According to ωB97M-V/SMD//B3LYP-D4, Ge–N bond breaking by acid (H3O⁺) hydrolysis at an oxidized germanium nitride surface in water (cluster model: GeF3-NH2) (3 additional explicit water molecules, 1 M etchant, associative mechanism) (remark: this method missed its lab check) has an electronic energy of INT3 (adduct) relative to the separated reactants of -149.7 kJ/mol, an electronic energy of the fourth transition state relative to the separated reactants (Ge-N breaks and 2 H transfers) of -41.3 kJ/mol and a relative electronic energy of the product complex (separated reactants set to zero) of -149.0 kJ/mol.
At the ωB97M-V/SMD//B3LYP-D4 level, the rupture of the Si–N linkage of Si(NHSiH3)(NH2)2-NHSiH3, a molecular model of silicon nitride, by HF together with H3PO4 in aqueous medium (microsolvated by 3 additional H2O, c(preassociated etchant) = 1 mol/L, associative path) (remark: this method missed its lab check) shows an electronic energy of INT3 (adduct) relative to the separated reactants of -182.1 kJ/mol, an electronic energy of the fourth transition state (Si–N bond breaking) with respect to the isolated reactants of -156.8 kJ/mol and a relative electronic energy of the product complex (separated reactants set to zero) of -189.0 kJ/mol.
According to ωB97M-V/SMD//B3LYP-D4, the reaction in water of the H2F3⁻ anion with the silicon nitride model compound Si(NH2)(OH)2-N(SiH3)2 to break the Si–N bond (3 additional explicit water molecules, 1 M etchant, associative mechanism) (remark: this method missed its lab check) has an electronic energy of INT3 (adduct) relative to the separated reactants of -132.2 kJ/mol, an electronic energy of the fourth transition state (Si–N bond breaking) with respect to the isolated reactants of -129.3 kJ/mol and a relative electronic energy of the product complex (separated reactants set to zero) of -156.6 kJ/mol.
At the ωB97M-V/SMD//B3LYP-D4 level, Si–N hydrolysis at Si(NH2)2-NH in cyclic Si(NH2)2NH(SiH2NH)3 (silicon nitride cluster model, aq, H3PO4-assisted) (3 additional explicit water molecules, 1 M etchant, associative mechanism) (remark: this method missed its lab check) shows an electronic energy of INT3 (adduct) relative to the separated reactants of -116.1 kJ/mol, an electronic energy ΔE of transition state 4 (H transfer) with respect to the free reactants of -106.7 kJ/mol, a ΔE(INT4, adduct) vs. separated reactants of -114.1 kJ/mol, an Eel(TS5, Si–O cleavage) − Eel(separated reactants) of -84.4 kJ/mol, an Eel(INT5, adduct) − Eel(separated reactants) of -150.7 kJ/mol and an electronic energy of the sixth transition state relative to the separated reactants (H transfer) of -107.5 kJ/mol.
According to ωB97M-V/SMD//B3LYP-D4, aqueous-phase Si–H bond rupture in the hydrogen-rich nitride or polysilazane model SiH2(NH2)–H induced by OH⁻ (3 additional explicit water molecules, 1 M etchant, associative mechanism) (remark: this method missed its lab check) has an electronic energy of INT3 (adduct) relative to the separated reactants of -70.5 kJ/mol, an electronic energy of the fourth transition state (Si–H bond breaking) with respect to the isolated reactants of -19.5 kJ/mol, an electronic energy of the fourth intermediate relative to the separated reactants (with the bond broken and a new group on the center) of -57.0 kJ/mol, an electronic energy of the fifth transition state relative to the separated reactants (Si-N breaks and 2 H transfers) of -43.7 kJ/mol and a relative electronic energy of the product complex (separated reactants set to zero) of -115.8 kJ/mol.
According to ωB97M-V/SMD//B3LYP-D4, the aqueous cleavage of the Si-O bond of SiF3-OSiH3 (a cluster model of SiO2) by H3PO4 (2 further explicit waters, etchant at 1 mol/L, associative path) (remark: this method missed its lab check) has an electronic energy of INT3 (adduct) relative to the separated reactants of -46.7 kJ/mol, an electronic energy ΔE of transition state 4 (H transfer) with respect to the free reactants of -23.7 kJ/mol, a ΔE(INT4, adduct) vs. separated reactants of -25.4 kJ/mol, an Eel(TS5, Si–O cleavage) − Eel(separated reactants) of -10.3 kJ/mol and a relative electronic energy of the product complex (separated reactants set to zero) of -28.9 kJ/mol.